DFT results

amorphous InGaZnO4 generated with a cooling rate of 3 K/ps, O atom (neighbours Ga at 1.89 Å (which has 5 O), Zn at 2.11 Å (5 O), In at 2.13 Å (6 O), In at 2.25 Å (6 O)), defect-free, melt-quenched sample 8 by r²SCAN ΔSCF (remark: not checked against measurements; a learned potential made the glass) => XPS chemical shift ΔEb of the O 1s level relative to its mean in the defect-free film 0.20 eV